HfThF8 (space group I-4m2) by DFT-PBEsol -> elastic constant C33 43.08 GPa, elastic constant C44 15.64 GPa, Poisson's ratio (Hill average) 0.324, longitudinal speed of sound in a polycrystal 3.752 km/s, transverse speed of sound in a polycrystal 1.913 km/s, elastic Debye temperature 264.8 K
hafnium titanium nitride (Hf$_{2}$TiN$_{2}$) (space group R$\bar{3}$m) by DFT-PBEsol -> elastic constant C33 384.6 GPa, elastic constant C44 111.9 GPa, Drude plasma energy (mean over directions) 2.388 eV, Drude plasma energy (in the basal plane) 2.119 eV, Drude plasma energy (along c) 2.850 eV, resistivity times mean free path, ρλ (mean over directions) 26.64 10⁻¹⁶ Ω m²
Li$_{3}$WO$_{3}$F$_{3}$ (space group R3) by DFT-HSE06 -> elastic constant C33 129.8 GPa, elastic constant C44 24.83 GPa, Poisson's ratio (Hill average) 0.279, longitudinal speed of sound in a polycrystal 4.676 km/s, transverse speed of sound in a polycrystal 2.590 km/s, elastic Debye temperature 393.7 K
Mg$_{2}$SnGeAs$_{4}$ (space group I$\bar{4}$) by DFT-PBEsol -> elastic constant C33 67.99 GPa, elastic constant C44 32.89 GPa, highest zone-centre vibration of the computed cell 291.4 cm⁻¹, Poisson's ratio (Hill average) 0.312, longitudinal speed of sound in a polycrystal 4.432 km/s, transverse speed of sound in a polycrystal 2.315 km/s
lanthanum silver indium oxide (LaAg$_{2}$InO$_{4}$) (space group P$\bar{3}$m1) by DFT-PBEsol -> elastic constant C33 234.8 GPa, elastic constant C44 8.32 GPa, Poisson's ratio (Hill average) 0.406
Zn$_{4}$S$_{3}$Te (space group I$\bar{4}$2m) by DFT-PBEsol -> elastic constant C33 94.55 GPa, elastic constant C44 43.03 GPa, highest zone-centre vibration of the computed cell 313.4 cm⁻¹, Poisson's ratio (Hill average) 0.305, longitudinal speed of sound in a polycrystal 4.830 km/s, transverse speed of sound in a polycrystal 2.560 km/s
Cs$_{2}$SbO$_{3}$F (space group I4mm) by PBEsol+D3 -> elastic constant C33 68.03 GPa, elastic constant C44 8.60 GPa, Poisson's ratio (Hill average) 0.314, longitudinal speed of sound in a polycrystal 3.868 km/s, transverse speed of sound in a polycrystal 2.014 km/s, elastic Debye temperature 256.9 K
Cd2SeTe (space group P3m1) by DFT-PBEsol -> elastic constant C33 75.98 GPa, elastic constant C44 11.78 GPa, Poisson's ratio (Hill average) 0.361, longitudinal speed of sound in a polycrystal 3.356 km/s, transverse speed of sound in a polycrystal 1.567 km/s, elastic Debye temperature 166.9 K
Ba-Rh-Zn compound BaRh$_{2}$Zn$_{3}$ (space group P6/mmm) by DFT-PBEsol -> elastic constant C33 184.8 GPa, elastic constant C44 58.67 GPa, Poisson's ratio (Hill average) 0.328, longitudinal speed of sound in a polycrystal 4.231 km/s, transverse speed of sound in a polycrystal 2.139 km/s, elastic Debye temperature 270.8 K
HfPtS$_{3}$Te (space group P3m1) by rVV10 -> elastic constant C33 41.63 GPa, elastic constant C44 10.30 GPa, Poisson's ratio (Hill average) 0.271
vanadium niobium nitride (VNb$_{5}$N$_{6}$) (space group R32) by DFT-PBEsol -> elastic constant C33 818.2 GPa, elastic constant C44 231.9 GPa, Poisson's ratio (Hill average) 0.227, longitudinal speed of sound in a polycrystal 8.902 km/s, transverse speed of sound in a polycrystal 5.293 km/s, elastic Debye temperature 801.8 K
Zr$_{4}$C$_{2}$SSe (space group P$\bar{6}$m2) by DFT-PBEsol -> elastic constant C33 324.6 GPa, elastic constant C44 146.9 GPa, Poisson's ratio (Hill average) 0.221, longitudinal speed of sound in a polycrystal 7.047 km/s, transverse speed of sound in a polycrystal 4.218 km/s, elastic Debye temperature 557.4 K